Na2Si2O5 with an amorphous structure, one triplet O2 molecule, at one cell's bottleneck, in a ring of 3 Na, 3 Si and 6 O atoms, centred 1.8 Å from the nearest atom of the undisturbed glass, closest contact O to Na 2.35 Å, at the transition state
functional: r²SCAN+rVV10
remark: a learned potential made the glass; bonds of the glass change; the search can miss sites where the gas takes an electron or reacts; one of the path's saddles is unconfirmed, so the barrier may be too low
highest harmonic eigenfrequency of the guest with the glass immobilised: 1560 1/cm
harmonic vibrational frequency of the guest's 2nd highest mode with the glass atoms frozen: 230 1/cm
guest harm. vib. freq. (3rd highest, glass fixed): 190 1/cm
4th highest harmonic frequency from the guest-only partial Hessian: 150 1/cm
5th highest harmonic frequency from the guest-only partial Hessian: 130 1/cm

SnO2 with an amorphous structure, one Kr atom, most favorable site in one cell, center to nearest glass atom 2 Å before insertion, shortest contact after insertion 2.74 Å for Kr–O, no thermal motion
functional: r²SCAN+rVV10
remark: a learned potential made the glass; bonds of the glass change
highest harmonic eigenfrequency of the guest with the glass immobilised: 190 1/cm
harmonic vibrational frequency of the guest's 2nd highest mode with the glass atoms frozen: 110 1/cm
guest harm. vib. freq. (3rd highest, glass fixed): 80 1/cm

a-SiBCN (8 at.% H, Si28B24N54C8H10 supercell), one Xe atom, at one cell's bottleneck, in a ring of 4 Si, 4 B, 2 C and 6 N atoms, centred 1.2 Å from the nearest atom of the undisturbed glass, closest contact Xe to H 2.65 Å, at the transition state
functional: r²SCAN+rVV10
remark: the glass is a bond-switching model; bonds of the glass change
highest harmonic eigenfrequency of the guest with the glass immobilised: 140 1/cm
harmonic vibrational frequency of the guest's 2nd highest mode with the glass atoms frozen: 130 1/cm

Ta3N5 with an amorphous structure, one triplet O2 molecule, most favorable site in one cell, center to nearest glass atom 2.7 Å before insertion, shortest contact after insertion 2.73 Å for O–N, no thermal motion
functional: r²SCAN+rVV10
remark: a learned potential made the glass; the search can miss sites where the gas takes an electron or reacts; for the intact gas, which may also react with the glass
highest harmonic eigenfrequency of the guest with the glass immobilised: 1500 1/cm
harmonic vibrational frequency of the guest's 2nd highest mode with the glass atoms frozen: 220 1/cm
guest harm. vib. freq. (3rd highest, glass fixed): 160 1/cm
4th highest harmonic frequency from the guest-only partial Hessian: 140 1/cm
5th highest harmonic frequency from the guest-only partial Hessian: 120 1/cm
6th highest harmonic frequency from the guest-only partial Hessian: 90 1/cm

LaAlO3 with an amorphous structure, one Ne atom, most favorable site in one cell, center to nearest glass atom 2.5 Å before insertion, shortest contact after insertion 2.64 Å for Ne–O, no thermal motion
functional: r²SCAN+rVV10
remark: a learned potential made the glass; a structure isn't fully relaxed; a lower site may be missing
highest harmonic eigenfrequency of the guest with the glass immobilised: 250 1/cm
harmonic vibrational frequency of the guest's 2nd highest mode with the glass atoms frozen: 150 1/cm
guest harm. vib. freq. (3rd highest, glass fixed): 130 1/cm